compound	case	method	remark	Fermi level, counted upwards from the conduction band minimum, at which the ion takes two electrons and parts into a neutral O vacancy and a distant ion (charge +1) [eV]
one Cl atom replacing one O atom in a-InGaZnO4 at a reduced density of 5.24 g/cm³	O site, originally CN = 3 with r(O–Ga) = 1.82, 1.89 Å and r(O–Zn) = 2.03 Å	hybrid DFT (HSE06)	a learned potential made the glass; not checked against measurements; one site in one model	0.63